Calculated properties

r²SCAN+rVV10 with HSE06 band edges predicts that Rh (111)/single-layer phosphorene (remark: the sheet didn't stay whole; this method failed a lab check: a barrier's change between two contacts, against spectra) has an electron barrier height of 0.534 eV and a hole barrier height of 0.983 eV.